We ran PBEsol ΔSCF on r²SCAN geometries on Ge on Zr's site next to a vacancy of O in monoclinic ZrO2 (P21/c) (charge +2, on the O site with 3 Zr at 2.05 to 2.16 Å, atom: O with 1 Ge at 1.85 Å and 3 Zr at 2.19 to 2.71 Å, 1.8 Å from the defect) (remark: such values missed their lab check) and found that its oxygen 1s core-electron binding energy minus its value at the same site in the defect-free lattice is 0.91 eV and its O 1s core-level shift with respect to the site-averaged pristine bulk value is 1.14 eV.
We ran r²SCAN ΔSCF on an O atom (of a hydroxyl; neighbours In at 2.14 Å (which has 5 O), In at 2.16 Å (5 O), Zn at 2.26 Å (5 O); H at 0.984 Å; 0.98 Å from the defect) at interstitial H (charge +1; as a hydroxyl; nearest metals In at 2.6 Å, Zn at 2.6 Å, Ga at 2.7 Å, In at 2.8 Å and Zn at 2.8 Å) in InGaZnO4 (amorphous, low density, 5.24 g/cm³) (remark: a learned potential made the glass; without the cell's charged background, about 0.2 eV higher per unit of positive charge) and found that its O 1s core-level binding energy shift relative to the O average in the defect-free film is 1.69 eV.
We ran HSE06 ΔSCF on r²SCAN geometries on an O atom (neighbours Ga at 1.83 Å (which has 4 O), Ga at 1.87 Å (5 O), Ga at 1.96 Å (5 O)) in amorphous InGaZnO_x (In/Ga/Zn molar ratio 1/3/2) (undefected host, quenched structure no. 1) (remark: not checked against measurements; a learned potential made the glass) and found that its O 1s core-level binding energy shift relative to the O average in the defect-free film is -0.08 eV.
We ran r²SCAN ΔSCF on HSE06 geometries on an O atom (bonded to 3 Al at 1.78 to 1.94 Å; 3.5 Å from the defect's centre; 3.7 Å into the amorphous Al2O3 from the interface) at an O vacancy (charge 0; 4.4 Å into the amorphous Al2O3 from the interface) in a stack of amorphous Al2O3 on amorphous SiO2 (remark: atoms' shifts narrowly missed their lab check; one small model of the interface; includes a wider rearrangement of the stack; atoms move off their sites) and found that its O 1s BE shift vs. the same atom without the defect is 0.15 eV.
When an O atom (bonded to C; one of 2 alike) of intact adsorbed CoCp(CO)2 on bare TiN (100) substrate (surface coverage 0.86 nm⁻²) is calculated with r²SCAN ΔSCF on r²SCAN+rVV10 geometries (remark: not checked against measurements; partly dissociated, with a bond stretched by over 18%), the core-level O 1s binding-energy shift (relative to O bonded to C in gaseous CoCp(CO)2, after adding the adsorbate-free surface's work function) is -4.06 eV, the initial-state part of the O 1s shift (relative to O bonded to C in gaseous CoCp(CO)2, after adding the adsorbate-free surface's work function) is -1.45 eV and the final-state (screening) part of the O 1s shift (relative to O bonded to C in gaseous CoCp(CO)2, after adding the adsorbate-free surface's work function) is -2.61 eV.
We ran r²SCAN ΔSCF on HSE06 geometries on an O atom (bonded to 1 H at 0.97 Å, 2 Hf at 2.21 to 2.26 Å and 1 Zr at 2.39 Å; bonded to the added H; 3.2 Å into the orthorhombic Hf0.5Zr0.5O2 from the interface) at interstitial H (charge +1; 4.0 Å into the orthorhombic Hf0.5Zr0.5O2 from the interface) in a stack of layer of (100)-oriented o-Hf0.5Zr0.5O2 with an amorphous SiO2 underlayer (remark: atoms' shifts narrowly missed their lab check; one small model of the interface; the alloy is an ordered stand-in) and found that its O 1s BE shift vs. the same atom without the defect is 2.15 eV.
We ran r²SCAN ΔSCF on an added O atom (bonded to 4 Ti at 1.91 to 2.00 Å; 2.6 Å into the electrode from the electrode's outer plane that the polarization points towards) at interstitial O (2.6 Å into the electrode from the electrode's outer plane that the polarization points towards) in a stack of TiN(111)/o-Hf0.5Zr0.5O2/TiN(111) capacitor with 5.6 excess O atoms/nm² (remark: atoms' shifts narrowly missed their lab check; one small model of the interface; the oxide has a head-to-head domain wall; the shift's zero is unsure by a few tenths of an eV; includes this model's interface dipole) and found that its core-level O 1s binding-energy shift (relative to the mean line 3 to 5.5 Å from the metal in the orthorhombic Hf0.5Zr0.5O2 without the defect) is -1.57 eV.
We ran LAK ΔSCF on r²SCAN geometries on an O atom (neighbours In at 2.11 Å (which has 6 O), In at 2.12 Å (4 O), Zn at 2.13 Å (4 O), In at 2.28 Å (3 O); 3.35 Å from the defect) at an O vacancy (charge 0; the missing O was bonded to 3 In; nearest metals In at 1.3 Å, In at 1.9 Å, In at 2.5 Å, In at 3.6 Å and In at 3.6 Å) in amorphous InGaZnO_x (In/Ga/Zn molar ratio 10/1/1) (remark: not checked against measurements; a learned potential made the glass; includes a lasting rearrangement of the glass) and found that its O 1s core-level binding energy shift relative to the O average in the defect-free film is 0.47 eV.
When an O atom (neighbours Ga at 1.84 Å (which has 4 O), Ga at 1.90 Å (5 O), In at 2.34 Å (6 O)) in amorphous InGaZnO_x (In/Ga/Zn molar ratio 2/2/1) (undefected host, quenched structure no. 1) is calculated with HSE06 ΔSCF on r²SCAN geometries (remark: not checked against measurements; a learned potential made the glass), the O 1s core-level binding energy shift relative to the O average in the defect-free film is 0.45 eV.
When an O atom (bonded to 3 Al at 1.75 to 1.93 Å; 1.2 Å from the defect's centre; 3.2 Å into the amorphous Al2O3 from the interface) at an O vacancy (charge +2; 3.1 Å into the amorphous Al2O3 from the interface) in a stack of amorphous ZrO2/amorphous Al2O3 heterostructure is calculated with r²SCAN ΔSCF on HSE06 geometries (remark: atoms' shifts narrowly missed their lab check; one small model of the interface; includes a wider rearrangement of the stack; atoms move off their sites; the defect has rebonded away from its first site), the O 1s BE shift vs. the same atom without the defect is 1.23 eV.
We ran PBEsol ΔSCF on r²SCAN geometries on an O atom (bonded to 3 Al at 1.78 to 1.97 Å and 1 Ru at 2.22 Å; 2.2 Å into the amorphous Al2O3 from the electrode's outer plane) in a stack of amorphous Al2O3 layer contacted on both sides by Ru(0001) (remark: atoms' shifts narrowly missed their lab check; one small model of the interface; the stack has a lower, rebuilt form; the shift's zero is unsure by a few tenths of an eV) and found that its O 1s binding energy shift relative to the average in amorphous Al2O3 at 3 to 5.5 Å from the metal is -0.20 eV, its initial-state O 1s CLS relative to the average line 3 to 5.5 Å into the amorphous Al2O3 from the metal is 0.70 eV and its final-state contribution to the O 1s core-level shift relative to the mean line in amorphous Al2O3 3 to 5.5 Å from the metal is -0.90 eV.
We ran HSE06 ΔSCF on r²SCAN geometries on F on O's site in monoclinic HfO2 (P21/c) (charge -1, on the O site with 3 Hf at 2.04 to 2.14 Å, atom: O with 3 Hf at 2.02 to 2.12 Å, 2.7 Å from the defect) (remark: such values missed their lab check) and found that its oxygen 1s core-electron binding energy minus its value at the same site in the defect-free lattice is -0.55 eV and its O 1s core-level shift with respect to the site-averaged pristine bulk value is -0.81 eV.
When an O atom (bonded to 2 Si at 1.63 to 1.67 Å with an angle of 138°; 3.7 Å from the defect's centre; 0.8 Å into the amorphous SiO2 from the interface) at a Si dangling bond (backed by three Si, a centre of the Pb family) (charge -1; 0.4 Å into the Si from the interface) in a stack of (111)Si/SiO2 structure is calculated with PBEsol ΔSCF on HSE06 geometries (remark: atoms' shifts narrowly missed their lab check; one small model of the interface), the O 1s XPS peak shift toward higher binding energy from the average position inside the amorphous SiO2 before the defect is introduced is -1.45 eV, the O 1s binding energy shift due to initial-state effects, relative to the line averaged over the interior of the amorphous SiO2 before the defect is introduced is -0.28 eV and the total minus initial-state O 1s BE shift, both measured from the mean line inside the amorphous SiO2 with the defect absent is -1.17 eV.
When an O atom (bonded to 3 Ga at 1.86 to 2.02 Å and 1 Zn at 2.12 Å; 6.3 Å into the amorphous InGa3Zn2O8 from the interface) in a stack of amorphous HfO2/amorphous InGa3Zn2O8 heterostructure is calculated with HSE06 ΔSCF (remark: atoms' shifts narrowly missed their lab check; one small model of the interface), the O 1s binding energy shift relative to the average inside the amorphous InGa3Zn2O8 is 1.06 eV.
When an O atom (in OH; bonded to H, and to 3 Cu of the surface) of reacted H2O2 (split into 2 × OH (on Cu)) on Cu(111) (clean surface) (surface coverage 1.14 nm⁻²) is calculated with RPBE ΔSCF on r²SCAN+rVV10 geometries (remark: not checked against measurements; other products may be lower), the O 1s binding energy shift vs. O bound to H and O in gaseous H2O2, after adding the work function of the adsorbate-free surface is -5.07 eV.
When an O atom (bonded to C; one of 5 alike) of intact adsorbed Mo(CO)6 on uncovered (111) face of CoSi2 with a terminal silicon–cobalt–silicon trilayer (surface coverage 0.91 nm⁻²) is calculated with PBEsol ΔSCF on r²SCAN+rVV10 geometries (remark: not checked against measurements; at best metastable, as a reacted form is lower), the O 1s binding energy plus the adsorbate-free surface's work function, minus the 1s binding energy of O bonded to C in gaseous hexacarbonylmolybdenum is -1.30 eV.